Relaxed structures from a DFT study of 4H-SiC (P63mc) with Mg on 1.56% of the Si sites (7.6×10²⁰ cm⁻³); periodic array of neutral dopants, site beside 4 C (quasi-cubic), at the undoped r2SCAN lattice

They can include metastable forms, forms that only their symmetry keeps from distorting, and reference structures, such as a clean host or a free molecule. Many lattices were held, and may come from another functional.

A doped cell (64 C, 1 Mg and 63 Si atoms, net moment 2 μB), relaxed in r2SCAN on the undoped crystal's lattice:
128
Lattice="0 0 10.0772 12.3113 0 0 -6.1556 10.6619 0" pbc="T T T"
Si -1.548 2.683 0.004
Si 1.548 2.683 0.004
Si 4.618 2.666 0
Si 7.693 2.666 0
Si -3.071 5.335 0.006
Si 3.071 5.335 0.006
Si 6.156 5.329 0
Si -4.606 7.98 0.004
Si 4.606 7.98 0.004
Si -3.059 10.661 0.004
Si 0 10.654 0.006
Si 3.059 10.661 0.004
C -1.539 2.669 1.892
C 1.539 2.669 1.892
C 4.617 2.665 1.888
C 7.695 2.665 1.888
C -3.076 5.332 1.89
C 0 5.332 1.887
C 3.076 5.332 1.89
C 6.156 5.331 1.888
C -4.614 7.995 1.892
C -1.538 7.996 1.887
C 1.538 7.996 1.887
C 4.614 7.995 1.892
C -3.075 10.66 1.892
C 0 10.66 1.89
C 3.075 10.66 1.892
C 0 0 2.074
Si 0 1.779 2.535
Si 3.077 1.777 2.519
Si 6.156 1.777 2.519
Si 9.234 1.777 2.519
Si -1.538 4.445 2.52
Si 1.538 4.445 2.52
Si 4.616 4.443 2.519
Si 7.695 4.443 2.519
Si -3.076 7.108 2.52
Si 0 7.108 2.519
Si 3.076 7.108 2.52
Si 6.156 7.108 2.519
Si -4.615 9.772 2.535
Si -1.537 9.772 2.52
Si 1.537 9.772 2.52
Si 4.615 9.772 2.535
C 0 1.791 4.437
C 3.077 1.777 4.414
C 6.156 1.777 4.414
C 9.234 1.777 4.414
C -1.539 4.447 4.411
C 1.539 4.447 4.411
C 4.617 4.443 4.414
C 7.695 4.443 4.414
C -3.074 7.106 4.411
C 0 7.108 4.413
C 3.074 7.106 4.411
C 6.156 7.108 4.414
C -4.605 9.767 4.437
C -1.535 9.771 4.411
C 1.535 9.771 4.411
C 4.605 9.767 4.437
Si 0 0 5.04
Si 6.156 -0.001 5.036
Si -1.54 2.674 5.037
Si 1.54 2.674 5.037
Si 4.616 2.665 5.038
Si 7.695 2.665 5.038
Si -3.077 5.331 5.036
Si 0 5.333 5.038
Si 3.077 5.331 5.036
Si 6.156 5.331 5.038
Si -4.61 7.991 5.037
Si -1.537 7.996 5.038
Si 1.538 7.996 5.038
Si 4.61 7.991 5.037
Si -3.07 10.659 5.037
Si 3.07 10.659 5.037
C 6.156 -0.001 6.924
C -1.541 2.678 6.917
C 1.541 2.678 6.917
C 4.617 2.666 6.927
C 7.695 2.666 6.927
C -3.077 5.331 6.924
C 0 5.333 6.926
C 3.077 5.331 6.924
C 6.156 5.331 6.927
C -4.607 7.989 6.917
C -1.537 7.996 6.926
C 1.537 7.996 6.926
C 4.607 7.989 6.917
C -3.066 10.657 6.917
C 3.066 10.657 6.917
C 0 0 6.952
Si 1.564 0.903 7.547
Si 10.747 0.903 7.547
Si 6.156 8.855 7.547
Si 4.62 0.888 7.558
Si 7.691 0.888 7.558
Si 0 3.555 7.554
Si 3.079 3.557 7.558
Si 6.156 3.554 7.557
Si 9.232 3.557 7.558
Si -1.539 6.219 7.556
Si 1.539 6.219 7.556
Si 4.615 6.217 7.558
Si 7.697 6.217 7.558
Si -3.077 8.884 7.554
Si 0 8.885 7.556
Si 3.077 8.884 7.554
C 1.726 0.997 9.382
C 10.585 0.997 9.382
C 6.156 8.669 9.382
C 4.64 0.89 9.452
C 7.671 0.89 9.452
C 0 3.557 9.45
C 3.091 3.574 9.452
C 6.156 3.554 9.452
C 9.221 3.574 9.452
C -1.537 6.221 9.452
C 1.537 6.221 9.452
C 4.606 6.198 9.452
C 7.705 6.198 9.452
C -3.075 8.883 9.45
C 0 8.883 9.452
C 3.075 8.883 9.45
Mg 0 0 10.042
Si 0 5.333 10.076
Si -1.537 7.995 10.076
Si 1.537 7.995 10.076

A doped cell (64 C, 1 Mg and 63 Si atoms, net moment 2 μB), relaxed in r2SCAN on the undoped crystal's lattice:
128
Lattice="0 0 10.0772 12.3113 0 0 -6.1556 10.6619 0" pbc="T T T"
Si -1.539 2.665 0.003
Si -3.078 5.331 0.001
Si 0 5.331 0.001
Si -4.617 7.997 0.003
Si -1.539 7.996 0.001
Si 1.539 7.997 0.003
C 0.172 0.099 1.824
C 9.062 0.099 1.824
C 4.617 7.798 1.824
C 3.101 0.002 1.886
C 6.132 0.002 1.886
C -1.539 2.668 1.891
C 1.553 2.684 1.886
C 4.617 2.665 1.885
C 7.681 2.684 1.886
C -3.076 5.332 1.889
C -0.002 5.332 1.889
C 3.068 5.31 1.886
C 6.165 5.31 1.886
C -4.614 7.995 1.891
C -1.539 7.994 1.889
C 1.536 7.995 1.891
Si 0.012 1.79 2.519
Si 3.08 1.778 2.518
Si 6.154 1.778 2.518
Si 9.222 1.79 2.519
Si -1.539 4.444 2.521
Si 1.534 4.446 2.522
Si 4.617 4.44 2.518
Si 7.7 4.446 2.522
Si -3.076 7.107 2.521
Si -0.001 7.107 2.521
Si 3.073 7.092 2.519
Si 6.161 7.092 2.519
Si -4.6 9.777 2.519
Si -1.539 9.767 2.522
Si 1.522 9.777 2.519
Mg 4.617 9.773 2.517
C 0.003 1.78 4.416
C 3.078 1.777 4.412
C 6.155 1.777 4.412
C 9.231 1.78 4.416
C -1.539 4.443 4.416
C 1.537 4.444 4.414
C 4.617 4.442 4.412
C 7.697 4.444 4.414
C -3.077 7.107 4.416
C -0.001 7.107 4.416
C 3.076 7.104 4.416
C 6.157 7.104 4.416
C -4.613 9.774 4.416
C -1.539 9.771 4.414
C 1.535 9.774 4.416
C 4.617 9.773 4.626
Si 3.081 0 5.036
Si 6.153 0 5.036
Si -1.539 2.666 5.038
Si 1.54 2.668 5.036
Si 4.617 2.665 5.036
Si 7.693 2.668 5.036
Si -3.077 5.331 5.04
Si -0.001 5.331 5.04
Si 3.076 5.329 5.036
Si 6.157 5.329 5.036
Si -4.617 7.996 5.038
Si -1.539 7.996 5.04
Si 1.539 7.996 5.038
Si 0.012 0.007 5.054
Si 9.221 0.007 5.054
Si 4.617 7.983 5.054
C 3.082 -0.001 6.922
C 6.151 -0.001 6.922
C -1.539 2.666 6.927
C 1.54 2.67 6.922
C 4.617 2.665 6.923
C 7.693 2.67 6.922
C -3.077 5.331 6.929
C 0 5.331 6.929
C 3.075 5.328 6.922
C 6.158 5.328 6.922
C -4.616 7.996 6.927
C -1.539 7.996 6.929
C 1.539 7.996 6.927
C 0.012 0.007 6.95
C 9.221 0.007 6.95
C 4.617 7.982 6.95
Si 1.553 0.896 7.555
Si 4.617 0.889 7.554
Si 7.681 0.896 7.555
Si 10.772 0.891 7.563
Si 0 3.554 7.558
Si 3.078 3.554 7.554
Si 6.155 3.554 7.554
Si 9.233 3.554 7.558
Si -1.539 6.219 7.56
Si 1.539 6.219 7.558
Si 4.617 6.204 7.555
Si 7.694 6.219 7.558
Si -3.078 8.885 7.558
Si 0 8.885 7.558
Si 3.076 8.884 7.563
Si 6.158 8.884 7.563
C 1.559 0.9 9.436
C 4.617 0.89 9.448
C 7.675 0.9 9.436
C 3.079 3.553 9.448
C 6.154 3.553 9.448
C 4.617 6.196 9.436
C 10.772 0.89 9.456
C 0 3.554 9.453
C 9.233 3.554 9.453
C -1.539 6.219 9.454
C 1.539 6.219 9.453
C 7.694 6.219 9.453
C -3.078 8.885 9.453
C 0 8.885 9.453
C 3.077 8.884 9.456
C 6.157 8.884 9.456
Si 0.015 0.008 10.067
Si 3.082 0.001 10.076
Si 6.152 0.001 10.076
Si 9.219 0.008 10.067
Si 1.542 2.668 10.076
Si 4.617 2.665 10.074
Si 7.691 2.668 10.076
Si 3.077 5.327 10.076
Si 6.157 5.327 10.076
Si 4.617 7.979 10.067
